Calculated properties

[r2SCAN+rVV10] Si3N4(0001) (β phase) covered by NH2 at 6.0 per nm² and NH at 6.0 per nm², etch step (*N)2SiF2 + H2(g) → (*N)SiHF2 + *NH (H2 breaking the Si-N back bond; once the site has reacted with 1 HF; the site also has a dative bond to *NH2), cell area 1.50 nm²: zero-point correction to the activation barrier from the adsorbed state = 0.08 eV, ZPE correction to the transition-state energy (vs. separated reactants) = 0.15 eV, ZPE correction to E_ads before reaction = 0.07 eV
[r2SCAN+rVV10] OH-terminated SiO2(101) (α-cristobalite, single silanols, 4.9 OH nm⁻²), etch step (*O)3Si(OH) + H2O(g) + NH3(g) → (*O)2Si(OH)2 + *OH + NH3(g) (H2O breaking the Si-O back bond, with NH3 as the proton's relay), in-plane cell area of 1.63 nm²: ZPE correction to the activation energy from the adsorbed state = -0.02 eV, zero-point energy correction to the TS energy with respect to the isolated reactants = 0.17 eV, ΔZPE for co-adsorption of both molecules prior to reaction = 0.18 eV, zero-point contribution to ΔE_rxn from separated reactants to separated products = 0.12 eV
[r2SCAN+rVV10] chlorinated monoclinic HfO2(-111) surface at a Cl coverage of 9.2 nm⁻², ligand transfer Cl* + Hacac → acac* + HCl, which hands acac to a top Hf atom (originally bonded to 4 O and 3 Cl), cell area 1.31 nm² (remark: includes the strain of a crowded layer): zero-point correction to the activation barrier from the adsorbed state = -0.11 eV, ZPE correction to the transition-state energy (vs. separated reactants) = -0.07 eV, ZPE correction to E_ads before reaction = 0.03 eV
[r2SCAN+rVV10] Si(100)-(2×1), with one Cl on each dimer atom, etch step (*Si)SiCl3 + *Si-Cl → *Si-*Si + SiCl4(g), where the two that stay were already bonded before the step (SiCl4 leaving, with a neighbour's Cl; once the site has reacted with 2 HCl), 1.18 nm² cell (remark: includes the strain of a crowded layer): ZPE(TS) − ZPE(IS) = -0.03 eV, ZPE(separated products) − ZPE(reactants) = -0.04 eV
[r2SCAN+rVV10] chlorine-covered silicon (001)-2×1 surface with a single subsurface phosphorus atom immediately under the reacting site, reaction GeH4(g) + Cl* → H* + GeH3Cl(g) (exchange with a surface group; the two bonds swap partners) at a surface Si atom, surface supercell of 2.36 nm²: zero-point energy correction to the activation energy from the adsorbed state = -0.06 eV, ZPE correction to the transition state energy, referenced to the separated reactants = -0.03 eV, ZPE(adsorbed state before reaction) − ZPE(separated reactants) = 0.03 eV, zero-point vibrational energy (ZPVE) correction to the reaction energy between separated reactants and separated products = 0.03 eV
[r2SCAN+rVV10] Cl-covered W(110) (5.3 Cl atoms per nm² on the terrace), etch step *WO2 + *Cl → WO2Cl(g) (the W is an adatom, and takes Cl from the terrace), cell area 1.13 nm²: ZPE(TS) − ZPE(IS) = -0.02 eV
[r2SCAN+rVV10] Cl-covered Mo(110) (3.6 Cl atoms per nm² on the terrace), etch step *MoCl + *Cl → MoCl2(g) (the Mo is an adatom, and takes Cl from the terrace), cell area 1.12 nm²: ZPE(TS) − ZPE(IS) = -0.02 eV
[r2SCAN+rVV10] clean (2×1)-reconstructed Ge0.875Sn0.125(001) under −1.9% epitaxial strain, matched to Ge, reaction SiH2Cl2(g) → SiHCl2* + H* (dissociative adsorption) at the two atoms of one dimer (bare Ge and bare Ge), surface supercell of 2.56 nm² (remark: one random arrangement of the alloy): zero-point energy correction to the activation energy from the adsorbed state = -0.04 eV, ZPE correction to the transition state energy, referenced to the separated reactants = -0.04 eV, ZPE(adsorbed state before reaction) − ZPE(separated reactants) = 0.00 eV, ΔE_ZPE of the product state, referenced to the separated reactants = 0.00 eV